Calculated properties

the study of doping limits (r2SCAN+rVV10, against HSE06's band edges) predicts that monoclinic AgZn₂InTe₄ in Pm has a p-type dopability limit above the valence band edge of -0.08 eV and an n-type Fermi-level pinning position below the conduction band edge of 0.39 eV.